Computed values

HfSi3C2Ge2 in P3m1, no. 156 was studied in DFT (PBEsol), where its density of states within about 0.2 eV of the Fermi level equals 0.293 states/eV per atom.
Within DFT (LDA), TiNbSe3Te in P3m1, no. 156 (under biaxial strain of +0.75% in the (0001) plane) is found to have a density of states within about 0.2 eV of the Fermi level of 0.925 states/eV per atom.
Within vdW-DF-cx, MgGe2WO5 in P3m1, no. 156 (remark: doubtful) is found to have a density of states within about 0.2 eV of the Fermi level of 0.385 states/eV per atom.
Within DFT (PBEsol), Pd2Ge in P63/mmc, no. 194 is found to have a density of states within about 0.2 eV of the Fermi level of 0.511 states/eV per atom.
Within DFT (PBEsol), Ni4GeSi in P-6m2 (on the lattice of Pt4GeSi) is found to have a density of states within about 0.2 eV of the Fermi level of 0.786 states/eV per atom.
CuSe in P4/nmm (+0.8% biaxial strain in the (001) plane) was studied in PBE+D3, where its density of states within about 0.2 eV of the Fermi level equals 0.715 states/eV per atom, its energy relative to the unstrained cell equals 0.722 meV/atom and its mean in-plane stress, positive in tension equals 0.664 GPa.
Within DFT (PBEsol), AlCuZrHf in F-43m, no. 216 is found to have a density of states within about 0.2 eV of the Fermi level of 1.624 states/eV per atom and a mean Fermi velocity of 2.333 10⁵ m/s.
HfFe2BaO6 in P4/mmm, no. 123 was studied in DFT (PBE), where its density of states within about 0.2 eV of the Fermi level equals 0.588 states/eV per atom, its spin polarisation near the Fermi level equals -64.71 % and its largest spin moment on one atom equals 2.239 μB.
Nb2CoCuSn2 in P3m1 was studied in RPBE, where its density of states within about 0.2 eV of the Fermi level equals 0.799 states/eV per atom.
Within DFT (PBE), WTa2Ge6 in C222, no. 21 (fixed V2WGe6 cell) is found to have a density of states within about 0.2 eV of the Fermi level of 0.284 states/eV per atom.
ZnAu2 in Fd-3m, no. 227 was studied in WC, where its density of states within about 0.2 eV of the Fermi level equals 0.347 states/eV per atom.
WBa3Se6 in Fm-3m, no. 225 was studied in vdW-DF (remark: doubtful), where its density of states within about 0.2 eV of the Fermi level equals 0.410 states/eV per atom.
CsCl-type LaAg in Pm-3m was studied in DFT (LDA), where its density of states within about 0.2 eV of the Fermi level equals 1.065 states/eV per atom and its mean Fermi velocity equals 4.751 10⁵ m/s.
PtCr2Se2Te4 in P3m1, no. 156 was studied in rev-vdW-DF2, where its density of states within about 0.2 eV of the Fermi level equals 0.428 states/eV per atom, its spin polarisation near the Fermi level equals 41.30 % and its largest spin moment on one atom equals 2.809 μB.
Within DFT (PBEsol), Mo4W2TaTi in P4/mmm, no. 123 (under biaxial strain of +1.5% in the (001) plane) is found to have a density of states within about 0.2 eV of the Fermi level of 0.588 states/eV per atom, an energy relative to the unstrained cell of 10.18 meV/atom and a mean in-plane stress, positive in tension of 7.238 GPa.
VPt2Se6 in P-3m1 was studied in r2SCAN+rVV10, where its density of states within about 0.2 eV of the Fermi level equals 0.388 states/eV per atom, its spin polarisation near the Fermi level equals 64.96 % and its largest spin moment on one atom equals 1.704 μB.